Formula; Symmetry; System; Theory; Result
Ca1 Hg1; Cmcm, orthorhombic; cell parameters taken from CaZn; r²SCAN; "mean distance to the nearest neighbour 2.982 Å; mean distance from the Hg site to its 2 nearest neighbours 2.923 Å"
VIr; P21/m; on the lattice of NbIr; PBEsol; "mean distance to the nearest neighbour 2.538 Å; mean distance from the V site to its 12 nearest neighbours 2.834 Å"
Cd1 P1 Sb1 Si1; I2₁2₁2₁, orthorhombic; cell parameters taken from CdSiPAs; r²SCAN; "mean distance to the nearest neighbour 2.348 Å; mean distance from the Sb site to its 4 nearest neighbours 2.567 Å"
ordered TaNbGe₀.₅Si₀.₅; P4mm, tetragonal; cell parameters taken from Ta₂Zr₂GeSi; r²SCAN; "mean distance to the nearest neighbour 2.690 Å; mean distance from the Nb site to its 8 nearest neighbours 2.737 Å"
Al1 Pd3; Pm3̄m, cubic; cell parameters taken from Pd₃In; r²SCAN; "mean distance to the nearest neighbour 2.828 Å; mean distance from the Al site to its 12 nearest neighbours 2.828 Å"
vacancy-ordered double perovskite cesium tellurium bromide; -; cell parameters taken from Cs₂TeCl₆; HSE06; "mean distance to the nearest neighbour 2.932 Å; mean distance from the Br site to its first shell of neighbours 2.685 Å"
Cu1 Ge1 P1 Se1; R3m, rhombohedral; cell parameters taken from CuGePS; r²SCAN; "mean distance to the nearest neighbour 2.224 Å; mean distance from the Se site to its 4 nearest neighbours 2.301 Å"
Be1 Mn3 Se4; R3m, rhombohedral; cell parameters taken from BeZn₃Se₄; HSE06; "mean distance to the nearest neighbour 2.364 Å; mean distance from the Mn site to its 4 nearest neighbours 2.460 Å"
dititanium nitride (Ti₂N); Pnnm, orthorhombic; cell parameters taken from Zr₂N; PBEsol; "mean distance to the nearest neighbour 2.185 Å; mean distance from the Ti site to its 3 nearest neighbours 2.239 Å"
ordered BeCdZn₀.₅Hg₀.₅S₃; Cm, monoclinic; [100], [010] shear strain component = +0.75%; r²SCAN; "mean distance to the nearest neighbour 2.280 Å; shortest distance from Cd to its first shell of neighbours 2.475 Å; longest distance from Cd to its first shell of neighbours 2.535 Å"
B2 Ga3 P3 Sb2; R3m, rhombohedral; +1% (0001) biaxial strain, out-of-plane dimension fixed; r²SCAN; "mean distance to the nearest neighbour 2.267 Å; shortest distance from B to its first shell of neighbours 1.974 Å; longest distance from B to its first shell of neighbours 2.284 Å"
ordered In₀.₃₇₅Ga₀.₆₂₅P₀.₂₅As₀.₇₅; R3m, rhombohedral; [11̄00], [0001] shear strain component = +3.6%; r²SCAN; "mean distance to the nearest neighbour 2.469 Å; shortest distance from P to its first shell of neighbours 2.368 Å; longest distance from P to its first shell of neighbours 2.555 Å"
Al5 As4 In2 Sb3; R3m, rhombohedral; cell parameters taken from Ga₂Al₅As₄Sb₃; r²SCAN; "mean distance to the nearest neighbour 2.488 Å; mean distance from the In site to its 4 nearest neighbours 2.657 Å"
Sn2Si3C3; Pm; on the lattice of Ge2Si3C3; r²SCAN; "mean distance to the nearest neighbour 1.863 Å; mean distance from the Sn site to its first shell of neighbours 2.209 Å"
ordered Ga₀.₇₅Al₀.₂₅N; R3m, rhombohedral; +1.6% strain along [112̄0], no Poisson relaxation; HSE06; "mean distance to the nearest neighbour 1.928 Å; shortest distance from Ga to its first shell of neighbours 1.944 Å; longest distance from Ga to its first shell of neighbours 1.965 Å"
ordered GaP₀.₇₅As₀.₂₅; P3m1, trigonal; +1% (112̄0) biaxial strain, out-of-plane dimension fixed; r²SCAN; "mean distance to the nearest neighbour 2.390 Å; shortest distance from P to its first shell of neighbours 2.384 Å; longest distance from P to its first shell of neighbours 2.393 Å"
D03 Fe₃Ga; -; [001], [110] shear strain component = +4.5%; r²SCAN; "mean distance to the nearest neighbour 2.454 Å; shortest distance from Fe to its first shell of neighbours 2.453 Å; longest distance from Fe to its first shell of neighbours 2.566 Å"
Br6 Cs1 In2 Y1; R3, rhombohedral; cell parameters taken from CsLaIn₂Br₆; HSE06; "mean distance to the nearest neighbour 2.988 Å; mean distance from the Y site to its 6 nearest neighbours 2.821 Å"
Al1 As2 B1; P4̄m2, tetragonal; +1.6% strain along [001], no Poisson relaxation; r²SCAN; "mean distance to the nearest neighbour 2.234 Å; shortest distance from B to its first shell of neighbours 2.173 Å; longest distance from B to its first shell of neighbours 2.173 Å"
ordered W₀.₅Mo₀.₅Co; Cmmm, orthorhombic; cell parameters taken from TaMoCo₂; r²SCAN; "mean distance to the nearest neighbour 2.636 Å; mean distance from the W site to its 12 nearest neighbours 2.656 Å"
Mn1 Ti4; I4/m, tetragonal; cell parameters taken from Ti₄Mo; r²SCAN; "mean distance to the nearest neighbour 2.605 Å; mean distance from the Mn site to its 8 nearest neighbours 2.605 Å"
magnesium boron nitride (Mg₃BN₃); P4/mmm, tetragonal; [110], [001] shear strain component = +3.6%; r²SCAN; "mean distance to the nearest neighbour 1.750 Å; shortest distance from N to its first shell of neighbours 1.341 Å; longest distance from N to its first shell of neighbours 2.176 Å"
C1 Ta2 Zr1; Cmmm, orthorhombic; +2% (001) biaxial strain, out-of-plane dimension fixed; r²SCAN; "mean distance to the nearest neighbour 2.229 Å; shortest distance from C to its first shell of neighbours 2.151 Å; longest distance from C to its first shell of neighbours 2.466 Å"
Hf1 Mo1 Ta1 W1; Cmm2, orthorhombic; cell parameters taken from TiTaWMo; r²SCAN; "mean distance to the nearest neighbour 2.707 Å; mean distance from the Hf site to its 14 nearest neighbours 2.978 Å"